Simulation summary

monoclinic HfO2, Co_Hf, lowest formation energy configuration for each q
functional: HSE06
remark: the supercell may bias an open shell's anisotropy; not checked against measurements
slope of the formation energy with tensile biaxial strain in the (001) plane (charge -2, Fermi level at the valence band top): -76 meV/%
slope of the formation energy with tensile strain under uniaxial stress along [100] (charge -2, Fermi level at the valence band top): -88 meV/%

monoclinic ZrO2 in P21/c, vacancy of O next to a vacancy of O, in its lowest form at each charge
functional: DD-r²SCAN
remark: the supercell may bias an open shell's anisotropy; not checked against measurements
slope of the formation energy with tensile biaxial strain in the (001) plane (charge -1, Fermi level at the valence band top): -56 meV/%
slope of the formation energy with tensile strain under uniaxial stress along [100] (charge -1, Fermi level at the valence band top): -64 meV/%

low quartz (SiO2), (N_O–F_i) defect complex, lowest formation energy configuration for each q
functional: HSE06
remark: the supercell may bias an open shell's anisotropy; not checked against measurements
slope of the formation energy with tensile biaxial strain in the (001) plane (charge +1, Fermi level at the valence band top): -31 meV/%
slope of the formation energy with tensile strain under uniaxial stress along [100] (charge +1, Fermi level at the valence band top, minimum over orientations): -20 meV/%
slope of the formation energy with tensile strain under uniaxial stress along [100] (charge +1, Fermi level at the valence band top, maximum over orientations): -7 meV/%

β-Ga2O3 in C2/m, Pt on Ga's site, in its lowest form at each charge
functional: r²SCAN
remark: the supercell may bias an open shell's anisotropy; not checked against measurements
slope of the formation energy with tensile biaxial strain in the (001) plane (charge 0): -113 meV/%
slope of the formation energy with tensile strain under uniaxial stress along [100] (charge 0): 1 meV/%

A-type La2O3, Ni_La, lowest formation energy configuration for each q
functional: r²SCAN
remark: the supercell may bias an open shell's anisotropy; not checked against measurements
slope of the formation energy with tensile biaxial strain in the (001) plane (charge -2, Fermi level at the valence band top): -156 meV/%
slope of the formation energy with tensile strain under uniaxial stress along [100] (charge -2, Fermi level at the valence band top, minimum over orientations): -42 meV/%
slope of the formation energy with tensile strain under uniaxial stress along [100] (charge -2, Fermi level at the valence band top, maximum over orientations): -20 meV/%

rutile GeO2, Mn_Ge, lowest formation energy configuration for each q
functional: DD-r²SCAN
remark: the supercell may bias an open shell's anisotropy; not checked against measurements
slope of the formation energy with tensile biaxial strain in the (001) plane (charge -1, Fermi level at the valence band top): -165 meV/%
slope of the formation energy with tensile strain under uniaxial stress along [100] (charge -1, Fermi level at the valence band top): -43 meV/%

InGaZnO4 in P2/m, (N_O–N_O) defect complex, ordered-cation model, ground-state structure for each q
functional: HSE06
remark: the spin is unsure; the supercell may bias an open shell's anisotropy; not checked against measurements
slope of the formation energy with tensile biaxial strain in the (001) plane (charge +2, Fermi level at the valence band top): 22 meV/%
slope of the formation energy with tensile strain under uniaxial stress along [100] (charge +2, Fermi level at the valence band top): -16 meV/%

zircon-type ZrSiO4, (V_O–H_i) defect complex, lowest formation energy configuration for each q
functional: r²SCAN
remark: the supercell may bias an open shell's anisotropy; not checked against measurements
slope of the formation energy with tensile biaxial strain in the (001) plane (charge -2, Fermi level at the valence band top): 29 meV/%
slope of the formation energy with tensile strain under uniaxial stress along [100] (charge -2, Fermi level at the valence band top, minimum over orientations): -29 meV/%
slope of the formation energy with tensile strain under uniaxial stress along [100] (charge -2, Fermi level at the valence band top, maximum over orientations): 57 meV/%